First-principles data

- intermetallic MgYZn<sub>2</sub>Hg (I-4m2, tetragonal): r2SCAN-L volume 20.5 Å³/atom